DFT results

Compound & Space group & System & Theory & Remark & Average displacement of first-nearest-neighbor atoms away from the defect site [Å] \\
\hline
Ge5Si2C & Cmm2 & neutral C vacancy, 32-atom cell & r2SCAN meta-GGA & doubtful: a label or description may not fit the structure that was computed & -0.233 \\